elementary step Mo(cyclo[C(CHCH3)CHCHCHCH])(ads) → Mo(ads) + cyclo[C(CHCH3)CHCHCHCH](ads) on the Mo(110) surface
functional: rev-vdW-DF2
remark: this method missed its lab check; the barrier may be far too high, as the path may not begin at the reactant's lowest pose
activation barrier relative to the adsorbed reactant: 0.38 eV

dissociation of adsorbed CH3CH into adsorbed CH3C and H on Ru(10-15)
functional: RPBE//rev-vdW-DF2
activation barrier relative to the adsorbed reactant: 0.32 eV